Computed values

When LiScN2I2 in P21/c is calculated with PBE, the cell volume per atom is 29.0 Å^3/atom.
When CuBiF4 in Cmmm is calculated with PBEsol, the net spin moment is 0.01 μB/atom.